Compound & Space group & Method & Remark & Energy of formation [eV/atom] \\
\hline
Y8Bi2Te3S3 & C2/m & SevenNet-0 (machine-learned potential) & - & -1.4 \\
monoclinic LaSbO4 & C2/c & TM & doubtful: it includes the strain energy of another functional's geometry & -2.5 \\
triclinic Ag4Hg2Ge2TeS3Se4 & P1 & PET-OMat-S+D3(BJ) (machine-learned potential) & - & -0.2 \\
monoclinic TiHf3Se8 & P2/m & r²SCAN+rVV10 & doubtful: it includes the strain energy of another functional's geometry & -1.5 \\
monoclinic Pb5STe4 & C2/m & r²SCAN-L & doubtful: it includes the strain energy of another functional's geometry & -0.5 \\
CsClF & I4/mmm & vdW-DF2 & doubtful: it includes the strain energy of another functional's geometry & -2.2 \\
PaO2 & Fm-3m & DFT-PBEsol & - & -3.6 \\
TiMnRhGe & F-43m & PET-OMat-S (machine-learned potential) & - & -0.6 \\